Calculated properties

Task: estimate the HSE03 result for orthorhombic Ba2Ir2Zn in Immm, #71.
Answer: N(E) within ~0.2 eV of E_F 0.617 states/eV per atom

Task: estimate the LDA result for rhombohedral Ba2NCl in R-3m, #166 (remark: doubtful).
Answer: mean electronic dielectric constant ε_∞ 5.422 and n_∞ (orientational average) 2.329